{"compound": "Au4Ca3Ga2In2", "space_group": "P-3m1", "method": "r²SCAN", "bulk modulus [GPa]": 62}
{"compound": "Br8Ge3Mn", "space_group": "R-3m", "method": "r2SCAN+U+rVV10", "bulk modulus [GPa]": 20}
{"compound": "ScZn6Zr2", "space_group": "P6/mmm", "method": "r²SCAN", "bulk modulus [GPa]": 105}
{"compound": "yttrium pentaphosphide", "space_group": "P21/m", "method": "r²SCAN", "bulk modulus [GPa]": 70}
{"compound": "Hf2Mg3N6Ti", "space_group": "C2/m", "method": "r²SCAN", "bulk modulus [GPa]": 201}
{"compound": "V2WTe6", "space_group": "C2/m", "method": "r2SCAN+rVV10", "bulk modulus [GPa]": 30}
{"compound": "MnTiW", "space_group": "I4mm", "method": "r²SCAN", "bulk modulus [GPa]": 231}
{"compound": "AuS2ScSeSn", "space_group": "Cmcm", "method": "r²SCAN", "bulk modulus [GPa]": 51}
{"compound": "La2NiP", "space_group": "Cmcm", "method": "r2SCAN+rVV10", "bulk modulus [GPa]": 58}
{"compound": "AlAs2Li3", "space_group": "Ibam", "method": "r²SCAN", "bulk modulus [GPa]": 36}
{"compound": "AlCCrV", "space_group": "P-6m2", "measured": "AlCCrV (MAX 211, P63/mmc): bulk modulus = 219 GPa (anvil cell compression)", "method": "r²SCAN", "bulk modulus [GPa]": 169}
{"compound": "La6RuRhPt2", "space_group": "R3", "method": "r²SCAN", "bulk modulus [GPa]": 42}
{"compound": "LaPt3Al2", "space_group": "P6/mmm", "method": "r²SCAN", "bulk modulus [GPa]": 159}
{"compound": "LiCrP2S6", "space_group": "C2/c", "method": "r2SCAN+rVV10", "bulk modulus [GPa]": 26}
{"compound": "PtZn3Zr", "space_group": "P21/m", "method": "r²SCAN", "bulk modulus [GPa]": 134}
{"compound": "AlC2SSc4", "space_group": "P-6m2", "method": "r²SCAN", "bulk modulus [GPa]": 107}
{"compound": "Au2Si4Y3Zn2", "space_group": "Immm", "method": "r²SCAN", "bulk modulus [GPa]": 105}
{"compound": "Al2NOTi4", "space_group": "P-3m1", "method": "r²SCAN", "bulk modulus [GPa]": 167}
{"compound": "K2SnTe4Th", "space_group": "P2/m", "method": "r2SCAN+rVV10", "bulk modulus [GPa]": 29}
{"compound": "NiScZr2", "space_group": "P4mm", "method": "r²SCAN", "bulk modulus [GPa]": 88}
{"compound": "FeRu3V2", "space_group": "P4/mmm", "method": "r²SCAN", "bulk modulus [GPa]": 247}
{"compound": "Mo4V3W", "space_group": "P4/mmm", "method": "r²SCAN", "bulk modulus [GPa]": 253}
{"compound": "Ba6CaSr8", "space_group": "R-3", "method": "r²SCAN", "bulk modulus [GPa]": 10}
{"compound": "Y2Pt2Cu", "space_group": "Immm", "method": "r²SCAN", "bulk modulus [GPa]": 123}